First-principles data

[rev-vdW-DF2] Nb substituting for one Rh atom in the first layer of the Rh(111) surface (remark: this method missed its lab check on pure metals): Nb_Rh defect formation energy with chemical potentials from solid Nb and solid Rh = -1.66 eV, impurity segregation energy, E(this site) − E(same site type 4.3 Å deep) = 0.20 eV
[r²SCAN+rVV10 on rescaled rev-vdW-DF2 geometries] In-for-Ti substitution at one site 2.2 Å below the TiN(100) surface (remark: the same calculation in rev-vdW-DF2 missed its lab check on pure metals): ΔE_sub (In from InH3(g) − 3/2 H2(g), Ti to Ti(s)) = 4.22 eV, impurity segregation energy, E(this site) − E(same site type 4.2 Å deep) = 0.22 eV
[PBEsol on r²SCAN geometries] Au-for-Ta substitution in amorphous TaB2, site-averaged (remark: not checked against measurements; a learned potential made the glass): E_sub (vs. bulk Au and bulk Ta) = 3.32 eV
[r²SCAN+rVV10 on rescaled rev-vdW-DF2 geometries] Ir in place of one Cu atom 3.7 Å below the Cu(110) surface (remark: the same calculation in rev-vdW-DF2 missed its lab check on pure metals): Ir_Cu defect formation energy with chemical potentials from solid Ir and solid Cu = 0.18 eV
[RPBE on rescaled rev-vdW-DF2 geometries] Zr in place of one Mo atom 2.3 Å below the Mo/Si-terminated tetragonal MoSi2(110) surface (remark: the same calculation in rev-vdW-DF2 missed its lab check on pure metals): Zr_Mo defect formation energy with chemical potentials from solid Zr and solid Mo = 0.89 eV, impurity segregation energy, E(this site) − E(same site type 4.6 Å deep) = -0.14 eV
[r²SCAN+rVV10 on rescaled rev-vdW-DF2 geometries] one rhodium atom incorporated on the silicon sublattice of TiSi at 5.0 Å below the Si/Ti-terminated (210) face, axes b < c < a (remark: the same calculation in rev-vdW-DF2 missed its lab check on pure metals): Rh_Si defect formation energy with chemical potentials from solid Rh and solid Si = 0.99 eV
[RPBE on rescaled rev-vdW-DF2 geometries] substitutional Zn on the Ti site 4.2 Å below the Si-terminated C49-TiSi2(021) surface, lattice parameters a < c < b (remark: the same calculation in rev-vdW-DF2 missed its lab check on pure metals; the real surface would probably be partly covered by its own adatoms): Zn_Ti defect formation energy with chemical potentials from solid Zn and solid Ti = 3.88 eV
[DFT (r2SCAN)] K-for-Ru substitution in amorphous Ru50Zr50, site-averaged (remark: not checked against measurements; a learned potential made the glass): E_sub (vs. bulk K and bulk Ru) = 4.50 eV